Calculated properties

| crystal | space group | system | theory | remark | result |
|---|---|---|---|---|---|
| Na/Rh(110) (single adatom) | - | - | DFT-PBEsol | - | distance to the nearest Rh atom (at its lowest site) 3.04 Å; height above the clean surface's outermost atom (at its lowest site) 1.96 Å; Bader charge (at its lowest site) 0.80 e; magnitude of its Hirshfeld spin moment (at its lowest site) 0.00 μB |
| amorphous In-Ga oxide (In:Ga = 3:1) | - | O atom (bonded to 4 In; 2.56 Å from the defect) at an O vacancy holding two H (charge 0; as two H on metals; the missing O was bonded to 4 In; nearest metals In at 2.2 Å, In at 2.2 Å, In at 2.2 Å, In at 2.4 Å and In at 3.7 Å) | HSE06 on r2SCAN geometries | such values missed their lab check; a learned potential made the glass | quadrupole coupling C_Q of ¹⁷O -1.84 MHz |
| gaseous SiCl2(SMe2) | - | name: dichloro(dimethyl sulfide)silicon | binary-encounter-Bethe (BEB) theory on G0W0 levels//ωB97X-D3(BJ) | not checked against measurements | electron-impact ionization rate coefficient (Maxwellian electrons, kT = 2 eV) 8e-16 m³/s; electron-impact ionization rate coefficient (Maxwellian electrons, kT = 3 eV) 5.7e-15 m³/s; electron-impact ionization rate coefficient (Maxwellian electrons, kT = 5 eV) 3.4e-14 m³/s; electron-impact ionization rate coefficient (Maxwellian electrons, kT = 10 eV) 1.6e-13 m³/s |
| N dangling bond (backed by two Si) with O in place of the N near the interface of Si3N4 on the polar faces of GaN | - | depth 2.5 Å in a-Si3N4 from interface 2 with the N face (000-1) of GaN | HISS | one site in one model; not checked against measurements | passivation reaction energy (negative if exothermic) exchanging atoms with O2 molecules and N2 molecules (Fermi level at mid-gap of GaN) -4.38 eV |
| clean monoclinic HfO2(-111) | - | reaction GaMe3 → GaMe2* + Me* (dissociative adsorption), 1.31 nm² surface cell | rev-vdW-DF2//r2SCAN+rVV10 | r2SCAN+rVV10 missed its lab check on barriers; the saddle may be that of another motion | activation barrier (from the adsorbed state) 0.37 eV; transition-state energy (relative to the separated reactants) -0.90 eV; reverse barrier 0.07 eV |
| zinc-blende GaAs | F-43m | defect pair of an As vacancy and a Mg substitutional on Ga, lowest-energy structure taken separately for each charge | DFT-HSE06 | a charge isn't stable at this strain | transition level above the valence band top at a hydrostatic volume change of +1.5% (0/-1) 1.125 eV; transition level above the valence band top at +2% biaxial strain in the (001) plane in the most favourable orientation (0/-1) 0.969 eV; transition level above the valence band top at +1% strain under uniaxial stress along [110] in the most favourable orientation (0/-1) 1.040 eV |
| HfSiO4 glass | - | reaction Hf-O + CH3OH → Hf-OCH3 + H-O of one molecule with one Hf-O bond, cleavage of one 2 Å bond chosen for a low-lying transition state, between an attacked Hf bonded to 6 O and a leaving O bonded to 1 Si and 1 Hf with a bond angle of 164° | r2SCAN+rVV10 | not checked against measurements; a learned potential made the glass; other bonds change too; the search is unsure in glasses with a metal | energy of the molecule beside the bond before it reacts (relative to the free gas and the empty glass) -1.06 eV |
| the reaction Ti(CH3CH(CH3)O)4(g) + Al(C2H5)3(g) → TiAl(s) + 15/4 CH3CH(CH3)OH(g) + 1/4 CH3CHCH2(g) + 23/8 C2H4(g) + 1/4 CO(g) | - | - | r2SCAN+rVV10//rev-vdW-DF2 | this method missed its lab check, putting depositions too far uphill | electronic reaction energy 7.12 eV; reaction free energy with each gas at 1 bar (200 °C) 3.36 eV; reaction free energy with each gas at 1 bar (300 °C) 2.63 eV; reaction free energy with each gas at 1 bar (400 °C) 1.92 eV |
| cubic HfC | Fm-3m | added Rh atom, occupying a C site after displacing its C atom | DFT-r2SCAN | - | Bader charge of Rh -1.11 e; magnetic moment of Rh 0 μB; relaxation volume 20.7 Å³; shortest Rh-C distance 2.08 Å; shortest Rh-Hf distance 2.50 Å |
| isolated Mg atom on TiN(111) capped with a complete layer of O on the lattice sites of the next N layer | - | - | transition-state theory on r2SCAN+rVV10 | this method missed its lab check on barriers; an idealized termination | rate per path of hopping in the easiest direction (25 °C) 47 s⁻¹; rate per path of hopping in the easiest direction (100 °C) 9300 s⁻¹; rate per path of hopping in the easiest direction (250 °C) 3.9e+06 s⁻¹; rate per path of hopping in the easiest direction (400 °C) 1.1e+08 s⁻¹ |
| 3C-SiC | - | Ag substitutional on Si, 3C, charge state -2, S = 1/2, approx. C_3v symmetry | r2SCAN on HSE06 geometries | - | net spin on all the Ag atoms 0.18 electrons; net spin on all the C atoms 0.76 electrons; net spin on all the Si atoms 0.06 electrons |
| the reaction Ir(MeCp)(cod)* → Ir(cyclo[CCH2CH2CHCHCH2CH2CH])(MeCp)* + H* on Ir(211) precovered with 1.1 (MeCp) per nm² | - | 1.82 nm² cell, cod: 1,5-cyclooctadiene | rev-vdW-DF2 | this method missed its lab check on clean surfaces' barriers; it binds differently on the clean surface | energy of the transition state less that on the clean surface, both relative to the gas 0.54 eV |
| Si4O5N2 on Si(001) | - | O atom (bonded to 2 Si at 1.62 Å with an angle of 175°; 4.9 Å from the defect's centre; 0.5 Å into the amorphous Si4O5N2 from the interface) at an O vacancy (charge 0; 4.7 Å into the amorphous Si4O5N2 from the interface) in a stack | r2SCAN ΔSCF on HSE06 geometries | atoms' shifts narrowly missed their lab check; one small model of the interface | core-level O 1s binding-energy shift (relative to the mean line inside the amorphous Si4O5N2 without the defect) -0.68 eV |
| cubic Mo3Si | Pm-3n | diffusion of interstitial Na | PBEsol on r2SCAN geometries | not checked against measurements | migration barrier (in all three dimensions) 0.55 eV; solution energy at the highest saddle (against bulk Na) 10.18 eV |
| the aqueous cleavage of the Si-O bond of Si(OSiH3)2(OH)-OH (a cluster model of SiO2) by H2F3⁻ | - | 3 further explicit waters, etchant at 1 mol/L, an alternative to the lowest path found, associative path | PBE0-D3(BJ)/SMD//B3LYP-D4 | this method missed its lab check | Gibbs energy barrier at 25 °C (largest rise from the reactants or any minimum reached first) 57.6 kJ/mol |
| oxygen vacancy near the interface between Al2O3 and As-terminated In0.5Ga0.5As(001) | - | interface 1 (upper In0.5Ga0.5As(001), As-terminated, against Al2O3) + 1.8 Å into a-Al2O3, site with 4 bonded Al | HISS | one site in one model; the carrier is trapped on other atoms nearby; the same calculation in HSE06 missed its lab check | effective correlation energy U (charge 0) 1.64 eV |
| non-crystalline Ga-Zn oxide of metal composition Ga:Zn = 5:1 | - | O atom (bonded to 3 Ga; 3.87 Å from the defect) at interstitial H (charge +1; as a hydroxyl; nearest metals Ga at 2.3 Å, Ga at 2.4 Å, Ga at 2.6 Å, Zn at 2.6 Å and Ga at 3.1 Å) | DFT-r2SCAN | such values missed their lab check; a learned potential made the glass | quadrupole coupling C_Q of ¹⁷O 5.33 MHz; field-gradient asymmetry η 0.28 |
| CH3CH2I adsorbed on Mo(110) precovered with 2.3 (Cp) per nm² | - | 1.75 nm² cell | RPBE//rev-vdW-DF2 | the same calculation in rev-vdW-DF2 missed its lab check on clean surfaces; the clean surface's cell may differ in width | change in adsorption energy from the clean surface (positive if weaker) 0.34 eV |
| pseudomorphic Al0.25Ga0.75N/GaN(0001) | - | Al atom (bonded to 4 N at 1.87 to 1.91 Å; 2.3 Å from the defect's centre; 0.9 Å into the Al0.25Ga0.75N from the interface at the N face (000-1) of GaN) at interstitial H (charge +1; 2.3 Å into the Al0.25Ga0.75N from the interface at the N face (000-1) of GaN) in a stack | r2SCAN ΔSCF on HSE06 geometries | atoms' shifts narrowly missed their lab check; one small model of the interface; the alloy is an ordered stand-in; the frozen core made Al's shifts 12% off in test molecules | core-level Al 2p binding-energy shift (relative to the same atom without the defect) 0.37 eV |
| amorphous InGaZnO4 surface carrying 6.9 × 10¹⁴ OH/cm² | - | band of the symmetric C-H stretch of CH3 bonded to C (3 modes per cell) at the reacting site before the step O-H* + O-SiH2(NHtBu)* → (O)2SiH2* + tBuNH2 (earlier: SiH2(NHtBu)2 binds at O-H and loses NHtBu as tBuNH2), 1.2 nm² supercell | DFT-PBEsol | such values missed their lab check in r2SCAN+rVV10; one small patch, and a learned potential made the glass | harmonic wavenumber (intensity-weighted mean) 2933 cm-1 |
| B-N bond hydrolysis (aq) of the BN cluster model B(NH2)2-NHB(NH2)2 | - | +3 explicit H2O, pure H2O, associative | ωB97M-V/C-PCM//B3LYP-D4 | this method missed its lab check | Gibbs energy of the reactant complex relative to the separated reactants (25 °C) 20.5 kJ/mol; Gibbs energy of the first transition state relative to the separated reactants (B-O forms, 25 °C) 107.8 kJ/mol; Gibbs energy of the first intermediate relative to the separated reactants (adduct, 25 °C) 23.8 kJ/mol; Gibbs energy of the second intermediate relative to the separated reactants (adduct, 25 °C) 61.3 kJ/mol; Gibbs energy of the third intermediate relative to the separated reactants (adduct, 25 °C) 54.6 kJ/mol; Gibbs energy of the fourth transition state relative to the separated reactants (B-N breaks, 25 °C) 45.6 kJ/mol |
| hydrogen-terminated silicon (111) with one Si-H bond per top-layer atom | - | etch step (*Si)SiI3 + I2(g) → *SiI + SiI4(g) (I2 breaking the last Si-Si back bond; once the site has reacted with 2 HI), 1.15 nm² supercell | RPBE//r2SCAN+rVV10 | r2SCAN+rVV10 missed its lab check on barriers; a higher saddle may lie on the way; a lower path may exist; other bonds change too; the etchant has already bound at the start; the saddle may be that of another motion | activation barrier (from an intermediate) 1.63 eV; transition-state energy (relative to the separated reactants) 1.09 eV |
| Ge vacancy near the SiO2/relaxed Si0.25Ge0.75(001) interface | - | depth in Si0.25Ge0.75 = 4.7 Å relative to interface 2, first-shell neighbours 3×Ge, 1×Si | DFT-HSE06 | one site in one model | net spin moment (charge state 0) 0.00 μB; shortest distance across the vacancy, Ge-Ge (charge state 0) 3.19 Å |
| (101) surface of α-cristobalite SiO2 with 4.9 Q³ silanols/nm² | - | band of the Si-O stretch of OH bonded to Si (mixed with the motion of the slab's own bonds; bend of OH bonded to Si; 2 modes per cell) at the reacting site before the step O-SiMe3* + ZnEt2 → O-ZnEt* + SiMe3Et (earlier: SiMe3(NMe2) binds at O-H and loses NMe2 as HNMe2), 1.6 nm² supercell | DFT-PBEsol | such values missed their lab check in r2SCAN+rVV10 | harmonic wavenumber (intensity-weighted mean) 954 cm-1 |
| A-La2O3 | - | Co substitutional on La, charge -2, spin 1, about C1 symmetry, nucleus: O with 1 Co at 2.29 Å and 5 La at 2.54 to 2.84 Å, 2.29 Å from the atom with the most spin | DFT-HSE06 | - | net p spin on the atom (in its PAW sphere) 0.026 electrons |
| Al3O3N glass | - | reaction Al-O + HCl → Al-Cl + H-O of one molecule with one Al-O bond, at a single Al–O bond (length 1.7 Å) picked for a low-lying product, the Al attacked having 4 O bonded and the O leaving having 2 Al, angled 166° to the bond, prior to the molecule arriving | r2SCAN+rVV10 | a learned potential made the glass | Bader charge of the attacked Al 2.49 e; Bader charge of the leaving O -1.64 e |
| a-In–Ga–Zn–O with cation ratio In:Ga:Zn = 1:1:2 | - | O atom (neighbours Ga at 1.82 Å (which has 4 O), Ga at 1.91 Å (4 O), Zn at 1.99 Å (4 O); 3.55 Å from the defect) at interstitial H (charge -1; as H on metal; nearest metals Ga at 1.7 Å, In at 1.9 Å, Zn at 2.8 Å, Zn at 2.9 Å and Zn at 3.2 Å) | r2SCAN ΔSCF | not checked against measurements; a learned potential made the glass; usually not the lowest form at this charge; without the cell's charged background, about 0.2 eV higher per unit of positive charge | core-level O 1s binding-energy shift (relative to its element's mean in the defect-free film) 0.27 eV |
| regular Hf atom (as a self-trapping site) near the interface of HfO2/nitrided SiO2 on Si(001) | - | 0.5 Å on the a-SiO2 side of interface 3, the second one between SiO2 and HfO2, at a site bonded to 2 N + 3 O | DFT-r2SCAN | one site in one model; shallow levels aren't counted | stable charge across the gap of Si 0.00 e |
| reaction Ru(tmm)(CO)3* → Ru(tmm)(CO)2* + CO* on Al-terminated RuAl(100) precovered with 3.1 CH3CH(CH2)CH3 per nm² | - | 1.61 nm² cell, tmm: trimethylenemethane | harmonic transition-state theory on rev-vdW-DF2 | this method missed its lab check on clean surfaces' barriers; may be too fast, as any rise to the separated fragments isn't counted | log10 of the forward rate constant in s⁻¹ (200 °C) 7.2; log10 of the forward rate constant in s⁻¹ (300 °C) 7.9; log10 of the forward rate constant in s⁻¹ (400 °C) 8.4 |
| clean InAs(111)B-2×2 | - | reaction Ga(C2H5)3(g) → Ga(C2H5)2* + C2H5* (dissociative adsorption) at two atoms of one trimer (bare As and bare As), 1.92 nm² cell | RPBE//r2SCAN+rVV10 | not checked against measurements | adsorption energy before reaction (negative if bound) 0.38 eV; reaction energy (from the separated reactants to the product, at the best site found) 0.01 eV |
| Si0.5Ge0.5(100) with OH and H coadsorbed at the Si and Ge sites, respectively, of every dimer, on alternate sides of the row | - | N atom (in C11H24N3Zr; bonded to 2 C and Zr; one of 2 alike) of reacted ZrCp(NMe2)3 (turned into C11H24N3Zr (with H from the slab, on O)), adsorbate coverage of 0.82 per nm² | PBEsol ΔSCF on r2SCAN+rVV10 geometries | not checked against measurements; one random arrangement of the alloy; other products may be lower | core-level N 1s binding-energy shift (relative to N bonded to 2 C and Zr in gaseous ZrCp(NMe2)3, a mean over 3 such atoms) -1.09 eV |
| short-circuited Mo(110)/wurtzite Al0.67Sc0.33N(0001)/Mo(110) capacitor | - | 8 cation planes thick, ordered alloy with zigzag chains of the rarer cation, bcc Mo strained to fit the film, abrupt single-domain model, with 1/3 N removed and 1/3 O added for each outermost cation at its top interface, polarized toward the top interface, planes counted from the interface that the polarization points away from | r2SCAN+rVV10 | not checked against measurements | density of states at the Fermi level in cation plane 1 0.040 per eV per cation; density of states at the Fermi level in cation plane 2 0.0050 per eV per cation; density of states at the Fermi level in cation plane 3 0.00066 per eV per cation; density of states at the Fermi level in cation plane 4 0.00010 per eV per cation; density of states at the Fermi level in cation plane 5 0.00017 per eV per cation; density of states at the Fermi level in cation plane 6 0.0011 per eV per cation |